Computed values

Crystal	System	Functional	Remark	ΔE vs. bulk m-phase (P21/c) and free H2O at 0 K [meV per cation]	Bulk energy of the parent phase with respect to monoclinic P21/c bulk [meV per cation]
freestanding (210)-oriented antipolar Pbca HfO2 thin film with a thickness of 8 cation layers	Miller indices referred to a 10.0 × 5.2 × 5.0 Å cell, 3 H2O adsorbed per 73 Å² surface cell on each side	r²SCAN on r²SCAN+rVV10 geometries	not checked against measurements	189.7	44.1